First-principles data

compound & space group & case & functional & remark & result \\
\hline
MgZrPtAg & F$\bar{4}$3m & (110) facet, 7.0 Å film & DFT (r2SCAN) & - & density of states within about 0.2 eV of the Fermi energy 0.664 states/eV per atom \\
chalcopyrite silver indium sulfide & - & substitutional Mo on the Ag site, 1 in 8 & DFT (r2SCAN) & doubtful & M$_{tot}$ per cell 0.185 μB; maximum local spin moment 0.060 μB \\
HfZrCTe & P6$_3$mc & substitutional P on the Te site, 1 in 8 & DFT (PBEsol) & - & density of states within about 0.4 eV of the Fermi energy 0.222 states/eV per atom \\
HfPdIn & P$\bar{6}$2m & (10$\bar{1}$0) facet, 6.6 Å film & DFT (r2SCAN) & - & calculated energy gap 0.0 eV \\
Rb$_2$ScInCl$_6$ & R$\bar{3}$ & neutral Cl self-interstitial, 30-atom cell & DFT (LDA) & - & M$_{tot}$ per cell 1 μB; maximum local spin moment 0.587 μB \\
Ir$_6$Te$_{15}$Se & R$\bar{3}$ & close pair & PET-MAD-S 1.6 (machine-learned potential) & - & pair binding energy (negative = bound) 0.103 eV \\
BaCaGa & P4/nmm & (101) facet, 4.3 Å film & DFT (PBEsol) & - & E$_{surf}$ 0.5 J m⁻² \\
Mg$_2$Au$_4$AgAl & R$\bar{3}$m & (11$\bar{2}$0) facet, 11.4 Å film & SG4 & - & work function φ 4.3 eV \\
Pd$_{13}$Ni$_2$ & P$\bar{1}$ & (100) facet, 9.3 Å film & HISS & - & net magnetic moment μ 0.5 μ_B/atom \\
Ti2CoNiSi2 & Pmc21 & neutral Ni-on-Ti antisite (next to 4 Co, 2 Ni and 5 Si), 24-atom cell & mBEEF & doubtful: the average over energy may be far from the value at the Fermi level itself, and can even change the other way & density of states within about 0.4 eV of the Fermi energy 0.709 states/eV per atom \\
Sc$_3$Ga$_4$Ge$_2$ & P$\bar{6}$2m & (10$\bar{1}$0) facet, 11.9 Å film & hybrid DFT (HSE06) & - & density of states within about 0.2 eV of the Fermi energy 0.411 states/eV per atom \\
MnPdS2 & R-3m & - & MACE-MPA-0 (machine-learned potential) & - & C44 16.63 GPa; Poisson's ratio (Voigt–Reuss–Hill average) 0.346; longitudinal acoustic velocity (polycrystalline average) 4.666 km/s; v$_t$ (polycrystal) 2.265 km/s; Debye temperature derived from elastic moduli 296.1 K \\
MgY3C & Pm-3m & - & DFT (LDA) & - & density of states within about 0.4 eV of the Fermi energy 1.018 states/eV per atom \\
MnHfSb$_2$ & P$\bar{3}$m1 & - & PET-OMat-S (machine-learned potential) & - & E$_f$ -0.2 eV per atom \\
YScSn & P4/nmm & - & hybrid DFT (HSE06) & - & density of states within about 0.2 eV of the Fermi energy 0.421 states/eV per atom \\
Hf$_2$Sn$_3$S$_4$Se$_6$ & P3m1 & - & r²SCAN+D3(BJ) & - & a-axis lattice constant 3.737 Å; lattice parameter c 30.55 Å \\
K$_2$HOBr & P2$_1$/m & (100) facet, 19.0 Å film & HISS+SOC & doubtful: it includes the strain energy of another functional's geometry & E$_{surf}$ 0.2 J m⁻² \\
W$_2$Mo$_8$Cr & C2/m & (100) facet, 7.6 Å film & hybrid DFT (HSE06) & - & density of states within about 0.2 eV of the Fermi energy 0.638 states/eV per atom \\
Sb₂SSeTe & - & Ge_Sb (site 4 of 6) in a sheet, sublattice concentration 1/18 & hybrid DFT (HSE06) & doubtful: the cells may differ in a second way, such as a distortion that only some of them made, so their differences needn't come from the stated change & ΔE$_{sub}$ 0.2 eV \\
BaSc$_4$Al$_5$ & P4/mmm & substitutional Sn on the Al site (site 3 of 3), 1 in 20 & DFT (r2SCAN) & - & density of states within about 0.4 eV of the Fermi energy 0.590 states/eV per atom \\
SrLaIr & P3m1 & neutral La-on-Ir antisite, 27-atom cell, from the pure elements & GAM & doubtful: it includes the strain energy of another functional's geometry & formation enthalpy 1.6 eV \\
Zr$_6$NO$_2$ & Pnnm & - & MACE-MPA-0 (machine-learned potential) & - & E$_f$ -1.6 eV per atom \\
Mg6CoSn2 & P-62m & neutral Sn interstitial, 27-atom cell & DFT (r2SCAN) & - & density of states within about 0.4 eV of the Fermi energy 0.310 states/eV per atom; spin polarisation near the Fermi level -6.68 %; M$_{tot}$ per cell 1.52 μB; maximum local spin moment 1.140 μB \\
La2Ir4AlSn3 & P-4m2 & Ge substituting for Al, 1 in 4 & DFT (PBEsol) & - & density of states within about 0.4 eV of the Fermi energy 0.608 states/eV per atom \\